First-principles data

* trigonal divanadium carbide (P-3m1, no. 164), (10-10) face, 12.4 Å thick: PBEsol surface energy 3.62 J m⁻²
* monoclinic FeNiB2 (P21/m, no. 11), (0 1 0) face, 9.0 Å thick: PBE (remark: doubtful) surface energy 2.95 J m⁻²